Calculated properties

A neutral Cl vacancy (site 2 of 3) in SnCl2 (C2/m) (27-atom cell, Cl-rich) was studied in rVV10, where its formation energy E_f equals 3.13 eV.
A neutral Se vacancy (2-fold site) in PbSe3 (Pnma) (32-atom cell, Pb-rich) was studied in HSE (remark: doubtful: it includes the strain energy of another functional's geometry), where its formation energy E_f equals 0.66 eV.